| crystal | space group | functional | result |
|---|---|---|---|
| BaLaAlS4 | P21/m | r2SCAN+rVV10 | hole mass (along b) 0.28 m_e; hole mass (at 7° from a) 3.0 m_e; hole mass (at 7° from the normal to the ab plane) 9.6 m_e |
| C13H13NOS | No. 7 | r2SCAN+rVV10 | hole mass (along c) 4.0 m_e; hole mass (along b) 8.9 m_e |
| NaAgRuCl6 | No. 163 | r2SCAN | hole mass (in the ab plane) 3.6 m_e; hole mass (along c) 10 m_e |
| C18H6S3 | P21 | r2SCAN+rVV10 | hole mass (along b) 2.1 m_e; hole mass (at 12° from the normal to the ab plane) 3.4 m_e; hole mass (at 12° from a) 9.6 m_e |
| Cs3NaZn2F8 | No. 164 | r2SCAN | hole mass (in the ab plane) 18 m_e; hole mass (along c) 15 m_e |
| C6H7IO3 | No. 4 | r2SCAN+rVV10 | hole mass (along b) 1.7 m_e; hole mass (at 9° from c) 2.5 m_e; hole mass (at 9° from the normal to the bc plane) 6.4 m_e |
| HgNi2Br6 | P-31m | r2SCAN+U+rVV10 | hole mass (in the ab plane) 1.4 m_e; hole mass (along c) 2.0 m_e |
| KPaUO6 | No. 74 | r2SCAN | hole mass (along b) 2.0 m_e; hole mass (along a) 2.5 m_e; hole mass (along c) 3.6 m_e |
| C7H7MnN7O | No. 9 | r2SCAN+rVV10 | hole mass (at 11° from the normal to the bc plane) 13 m_e; hole mass (along b) 28 m_e; hole mass (at 11° from c) 33 m_e |
| C13H12O2S2 | P21 | r2SCAN+rVV10 | hole mass (along a) 2.8 m_e; hole mass (along b) 9.7 m_e |
| Cs2Ge2S5 | No. 15 | r2SCAN+rVV10 | hole mass (at 6° from the normal to the bc plane) 5.3 m_e; hole mass (along b) 8.9 m_e; hole mass (at 6° from c) 25 m_e |
| Eu2CuO4 | I4/mmm | r2SCAN | hole mass (in the ab plane) 2.1 m_e; hole mass (along c) 8.4 m_e |
| BaV(PO4)2 | C2/m | r2SCAN+U | hole mass (along b) 3.4 m_e; hole mass (at 25° from a) 48 m_e |
| Tl2MoF5 | No. 15 | r2SCAN+U | hole mass (along b) 6.3 m_e; hole mass (at 9° from a) 8.8 m_e; hole mass (at 9° from the normal to the ab plane) 35 m_e |
| SrGeV2O8 | No. 147 | r2SCAN | hole mass (in the ab plane) 3.0 m_e; hole mass (along c) 3.3 m_e |
| cobalt monosulfide | No. 83 | r2SCAN | hole mass (in the ab plane) 16 m_e; hole mass (along c) 11 m_e |
| thallium(I) fluoride | No. 57 | r2SCAN+rVV10 | hole mass (along b) 1.5 m_e; hole mass (along a) 2.6 m_e; hole mass (along c) 3.5 m_e |
| In2TaBr6 | No. 2 | r2SCAN+rVV10 | hole mass (at 20° from the normal to the ac plane) 2.3 m_e; hole mass (at 16° from c) 5.2 m_e; hole mass (at 21° from a) 12 m_e |
| BaSr2F8 | No. 8 | r2SCAN | hole mass (at 6° from the normal to the ab plane) 10 m_e; hole mass (along b) 17 m_e |
| Cs2RbAu3Bi2 | R-3m | r2SCAN+rVV10 | hole mass (in the ab plane) 0.68 m_e; hole mass (along c) 0.50 m_e |
| Cs2Ba2TeO6 | C2/m | r2SCAN | hole mass (at 3° from a) 1.8 m_e; hole mass (along b) 2.2 m_e; hole mass (at 3° from the normal to the ab plane) 35 m_e |
| C6H3CsN2O6 | No. 2 | r2SCAN+rVV10 | hole mass (at 16° from a) 3.6 m_e; hole mass (at 4° from b) 6.2 m_e; hole mass (at 4° from the normal to the ab plane) 23 m_e |
| PbCd3(CO3)4 | No. 155 | r2SCAN | hole mass (in the ab plane) 1.9 m_e; hole mass (along c) 3.8 m_e |
| Mg2SnNb2O8 | No. 15 | r2SCAN | hole mass (at 19° from c) 3.6 m_e; hole mass (at 19° from the normal to the bc plane) 5.0 m_e; hole mass (along b) 11 m_e |